Simulation summary

## amorphous In-Ga oxide (In:Ga = 3:1), O atom (bonded to 2 In and 1 Ga; 2.89 Å from the defect) at an O vacancy (charge 0; the missing O was bonded to 1 In and 2 Ga; nearest metals Ga at 1.5 Å, In at 1.9 Å, Ga at 2.4 Å, Ga at 2.7 Å and Ga at 3.5 Å)
r²SCAN results
remark: not checked against measurements; a learned potential made the glass; with the core hole its sign may differ
initial-state O 1s core-level shift (CLS) from the mean O binding energy in the defect-free film: -0.19 eV
initial-state O 1s core-level binding energy shift relative to the same atom in the defect-free structure: 0.05 eV

## reaction Ti(CH₂)* → Ti* + CH₂* on N/Ti-terminated TiN(100)
rev-vdW-DF2 results
remark: this method missed its lab check
barrier height from the adsorbed reactant to the transition state: 1.81 eV

## YAG (yttrium aluminum garnet), substitutional W impurity at the Y site
HSE06 results
remark: spin-orbit coupling matters here, and is left out; less sure for a partly filled d or f shell; the carriers may be the host's own; a charge may not be stable; the host's gap may be too narrow
charge-state transition level (0/-) referenced to the VBM: 5.94 eV
charge-state transition level (0/-) under the CBM: 0.35 eV

## Si-precovered (2.6 adatoms/nm²) mixed Ni/Si termination of NiSi(111) with one I adatom added, 1.16 nm² cell
rev-vdW-DF2 results
shortest adsorbate-to-substrate I–Si bond distance: 2.51 Å

## the first intermediate in the aqueous cleavage of the Si-N bond of Si(OH)3-NH2 (a cluster model of silicon nitride) by F⁻, 1 further explicit water, etchant at 1 mol/L, associative path; at this point: adduct
ωB97M-V/SMD//B3LYP-D4 results
bond order (Wiberg) of the Si–N linkage to the departing fragment: 0.71
IAO charge on the central Si atom: 1.87 e
leaving N atom charge (IAO): -1.02 e
Wiberg bond index of the newly formed Si–F bond: 0.44

## bare ruthenium(0001), reaction Ru(tmm)(CO)3 → C7H5O3Ru* + H* (by C-H scission; Ru(tmm)(CO)3 = tricarbonyl(trimethylenemethane)ruthenium) at a full inhibitor layer of pentanenitrile (bound by BuCN → C5H8N* + ½ H2; 2.5 per nm²), 1.57 nm² cell
r²SCAN+rVV10 results
TS bond length of the reacting C–H pair: 1.62 Å
TS bond length of the reacting H–Ru pair: 1.64 Å
TS bond length of the reacting C–Ru pair: 3.02 Å

## freestanding (001)-oriented HfO₂ thin film 6 cation layers thick, cut from the ferroelectric orthorhombic Pca2_1 phase, polar axis c, with 1 × (OH⁻ added on the positive face and H⁺ added on the negative face) per 26 Å² cell
PBEsol on r²SCAN+rVV10 geometries results
remark: not checked against measurements
specific surface energy (mean of both faces, relative to the crystal and free H2O at 0 K): 1.26 J m-2
formation energy relative to monoclinic P21/c bulk and gas-phase H₂O at 0 K: 404.6 meV per cation
total energy of the corresponding bulk phase relative to the bulk m-phase (P21/c): 60.0 meV per cation

## c-indium(III) oxide, complex formed by a substitutional C impurity at the O site and a substitutional N impurity at the O site, in its lowest form at each charge
r²SCAN results
remark: not checked against measurements
lowest diagonal component of the elastic dipole tensor in its principal axes, for charge state +3 and a Fermi level at the valence band edge (positive if it swells the crystal): 13.1 eV
P2 (principal elastic dipole components ordered P1 ≤ P2 ≤ P3, positive = expansive), q = +3, EF = E_VBM: 14.2 eV
largest principal value of the elastic dipole tensor in charge state +3 with the Fermi level at the VBM (positive for lattice expansion): 16.4 eV

## AsF⁺ + Cl dissociation pathway of isolated AsFCl⁺
ωB97M-V//ωB97X-D3(BJ) results
remark: not checked against measurements
dissociation energy D_0: 3.78 eV

## CH₃NCN adsorbed on the Si-terminated CoSi₂(111) surface
r²SCAN+rVV10//rev-vdW-DF2 results
remark: the same calculation in rev-vdW-DF2 missed its lab check
formation energy (gas-phase references: CH₄, NH₃, H₂): 3.41 eV

## gas-phase reaction Fe(CO)4(thf) → Fe(CO)3(thf) + CO, thf: tetrahydrofuran
a collision-limit estimate on ωB97M-V//PBE0-D3(BJ) results
remark: not checked against measurements; unsure, as CCSD(T) disagrees; a ground state's spin is unsure
log10 of the upper limit to the high-pressure-limit rate constant (s⁻¹) at 200 °C: 9.6
log10 of the upper limit to the high-pressure-limit rate constant (s⁻¹) at 300 °C: 11.3
log10 of the upper limit to the high-pressure-limit rate constant (s⁻¹) at 400 °C: 12.5

## S substituting for Co at the coincidence interface of Si-terminated CoSi2(111) with β-Si3N4(0001), one solute atom per 0.49 nm², matched at 4:1 surface cells, rotated by 0°, Si3N4 strained by -1.2% and -1.2%
RPBE results
remark: not checked against measurements; an idealized interface, with no sites tried inside the Si3N4
energy change on moving the solute from a substitutional site in bulk CoSi₂ to the most stable segregation site: -0.70 eV

## intermediate in the aqueous oxidation of the Si-H bond of Si(SiH3)3-H (a cluster model of silicon) by HO2⁻, 3 further explicit waters, etchant at 1 mol/L, multistep oxidation; at this point: adduct
ωB97M-V/SMD//B3LYP-D4 results
bond order (Wiberg) of the Si–H linkage to the departing fragment: 0.71
IAO charge on the central Si atom: 0.23 e
leaving H atom charge (IAO): -0.28 e
Wiberg bond index of the newly formed Si–O bond: 0.32

## the intrinsic stacking fault on (111) in a random fcc Ag0.833Mg0.167 alloy, without segregation
PBEsol on r²SCAN geometries results
remark: the same calculation in r2SCAN missed its lab check
stacking-fault energy γSF: 5.3 mJ/m²

## niobium phosphide (NbP) (space group I4₁md, No. 109), freestanding 0.67 nm (100) film, 4 atomic layers, 300 K, current along [001]
r²SCAN results
remark: not checked against measurements
ballistic conductance per unit width: 2.39 G₀/nm
Sharvin conductance per unit area: 0.276 ×10¹⁵ S/m²
per-area ballistic conductance ratio (G/A)/(G/A)_bulk: 10.9
conductivity relative to bulk at the same constant relaxation time: 8.81

## amorphous InGaZnO4 with 6.9 OH per nm², surface O atom (bonded to 2 H and Zn; donating an H bond to Cl, donating an H bond to O; 0.2 Å below the adsorbate-free surface's top heavy atom) beside reacted HCl (split into Cl (on In) and H (on O)), coverage 0.86 per nm²
r²SCAN+rVV10 results
remark: one small patch, and a learned potential made the glass; the surface is metastable, as it has a lower form; other products may be lower
O-H bond distance: 0.98 Å
O-Zn bond distance: 2.20 Å
length of the hydrogen bond donated to oxygen, measured between H and the acceptor: 1.73 Å
length of the hydrogen bond donated to chlorine, measured between H and the acceptor: 2.07 Å

## amorphous SiO2 with 4.1 OH per nm², reaction O-H* + MoCl5 → O-MoCl4* + HCl at a full inhibitor layer of ethanol (bound by EtOH + OH* → C2H5O* + H2O; 3.4 per nm²), 1.45 nm² cell, gas at 10 Pa
transition-state theory on optB88-vdW//r²SCAN+rVV10 results
remark: not checked against measurements; one patch of a glass that a learned potential made; other bonds change too; the slab has a lower form; with estimated vibrations
log10 of the net turnover frequency in s⁻¹ at 250 °C, neglecting competing reactions: -10.8
log10 of the net turnover frequency in s⁻¹ at 400 °C, neglecting competing reactions: -8.6
log10 of the net turnover frequency in s⁻¹ at 550 °C, neglecting competing reactions: -7.1

## Cu₂O(100) with 5.6 bridging OH per 100 Å² (model for the native oxide on copper), reaction Ru(tmm)(CO)3 → Ru(tmm)(CO)2* + CO (Ru(tmm)(CO)3 = tricarbonyl(trimethylenemethane)ruthenium) at a full inhibitor layer of acetic acid (bound by AcOH + OH* → C2H3O2* + H2O; 5.6 per nm²), less one molecule per cell,, 1.43 nm² cell, gas at 10 Pa
transition-state theory on optB88-vdW//r²SCAN+rVV10 results
remark: not checked against measurements; with estimated vibrations
log10 of the net turnover frequency in s⁻¹ at 150 °C, neglecting competing reactions: -21.3
log10 of the net turnover frequency in s⁻¹ at 250 °C, neglecting competing reactions: -17.5
log10 of the net turnover frequency in s⁻¹ at 350 °C, neglecting competing reactions: -14.8

## hcp Pb (space group P63/mmc), r2SCAN structure
r²SCAN + spin-orbit coupling + Boltzmann transport with a constant mean free path results
remark: the same calculation in r2SCAN missed its lab check; a component's sign depends on the scattering that is assumed
initial slope dρ_H/dB of the ordinary Hall resistivity for B ∥ a at 295 K (negative if electron-like): 0.388 ×10⁻¹⁰ m³/C
ordinary part of the weak-field Hall coefficient at 295 K for H//c (RH < 0 if electron-like): 0.725 ×10⁻¹⁰ m³/C
directionally averaged low-field Hall coefficient R0 at T = 295 K: 0.500 ×10⁻¹⁰ m³/C

## the reaction CH3CHCH2* → CH3CHCH* + H* on Si-terminated tetragonal WSi2(112)
harmonic transition-state theory on r²SCAN+rVV10//rev-vdW-DF2 results
remark: the same calculation in rev-vdW-DF2 missed its lab check on barriers
log10 of the forward rate coefficient in s⁻¹ at 200 °C: 1.3
log10 of the forward rate coefficient in s⁻¹ at 300 °C: 3.4
log10 of the forward rate coefficient in s⁻¹ at 400 °C: 4.8
log₁₀(k_−1/s⁻¹), reverse step, per site with θ = 1 for each reacting adsorbate, T = 300 °C: 1.3
log10 of the reactive sticking coefficient at 300 °C: -1.6

## zinc-blende AlAs (space group F-43m), interstitial Zn, charge +2, no free-carrier scattering
HSE06 (partly with r²SCAN force constants) + T-matrix and Boltzmann transport results
remark: the same calculation in r2SCAN missed its lab check on dopants that give free carriers; the defect's scattering is probably a little low
defect concentration nd that lowers κL by 10% at room temperature: 3.8e+18 cm⁻³
defect concentration nd that lowers κL by 50% at room temperature: 5e+19 cm⁻³

## diamond cubic Si (space group Fd-3m), Sb on Si's site next to a vacancy of Si, charge -2, spin 1/2, about D3d symmetry, nucleus: Sb with 6 Si at 2.82 to 2.83 Å, part of the defect, 2.82 Å from the atom with the most spin
HSE06 results
remark: probably depends on the cell's size; sensitive to the k-mesh; the isotropic part lacks core polarization
¹²¹Sb principal hyperfine coupling constant of smallest magnitude: 5357 MHz
¹²¹Sb HFC tensor principal value (intermediate in magnitude): 5381 MHz
¹²¹Sb HFC tensor principal component (largest in magnitude): 5381 MHz

## reaction Ti(C6H6)2* → Ti(C6H6)* + C6H6* on Si-terminated C54-TiSi2(111) precovered with 17.6 Si per nm², 1.82 nm² cell
harmonic transition-state theory on optB88-vdW//rev-vdW-DF2 results
remark: the same calculation in rev-vdW-DF2 missed its lab check on clean surfaces' barriers; the surface itself rearranges; the layer rearranges into a lower form than its reference; an adsorbed state may be short-lived; the layer is metastable; DFT didn't follow the whole path
log₁₀(k_−1/s⁻¹), reverse step, per site with θ = 1 for each reacting adsorbate, T = 300 °C: -7.4

## [Ru(C₂H₄N₄)(H₂O)₅]³⁺ in aqueous solution, octahedral, doublet, ligand bound by 1 ring N, protonated at ring N; ligand, in any protonation state: 3-amino-1,2,4-triazole
B3LYP-D4/C-PCM with no outer waters results
bond distance from Ru to the endocyclic N atom of the ligand: 1.980 Å
r_min(Ru–O_water): 2.043 Å
longest Ru–O(H2O) bond: 2.113 Å